Task: estimate the DFT-PBE result for Nb1 P1 (space group Fm-3m) (remark: doubtful).
Answer: avg. Fermi velocity vF 6.036 10⁵ m/s

Task: estimate the DFT (r2SCAN) result for a sheet of W2SSe3.
Answer: conduction-band effective mass 0.33 m₀

Task: estimate the DFT-PBEsol result for beta-NaS (space group P63/mmc) (+2% biaxial strain in the (0001) plane) (remark: doubtful).
Answer: direction-averaged hole mass mh (harmonic mean) 0.929 m₀

Task: estimate the rev-vdW-DF2 result for Mo1 Se3 Te1 W1 (space group P3m1).
Answer: formation energy per atom -0.45 eV/atom

Q: What does PET-OMat-S (machine-learned potential) give for Cd1 Se1 Sn1 Te1 (space group Pmm2) (remark: without LO-TO splitting)?
A: The highest Γ-point phonon frequency is 147 cm⁻¹.

Q: What does DFT (r2SCAN) give for C2 Sn1 Zr1 (space group P-4m2) (remark: doubtful: it includes the strain energy of another functional's geometry)?
A: The formation energy per atom is 0.20 eV/atom.

Q: What does SevenNet-l3i5 (machine-learned potential) give for Ba2 In1 Nb1 O6 (space group P4/mmm) (under biaxial strain of -1% in the (001) plane)?
A: The volume is 14.9 A^3/atom.

Task: estimate the HSE03 result for Al2 N3 Sc1 (space group P3m1) (uniaxial strain ε = +3% along [1-100]).
Answer: calculated band gap 4.14 eV

Q: What does DFT-PBEsol give for a 2D slab of Br6 Fe1 V1 (+0.8% in-plane biaxial strain) (remark: not the ground state)?
A: The workfunction is 5.76 eV.

Task: estimate the DFT (r2SCAN) result for a 2D slab of Bi1 Br6 V1 (uniaxial Δa/a0 = +3%, with a the shortest lattice vector).
Answer: maximum local spin moment 1.853 Bohr magnetons

Task: estimate the PET-OMat-S (machine-learned potential) result for Ga2PAs (space group Cm).
Answer: formation energy per atom -0.37 eV/atom

Q: What does DFT-PBEsol give for Al2 Bi1 La1 O6 (space group R32)?
A: The direction-averaged hole mass mh (harmonic mean) is 1.795 m₀.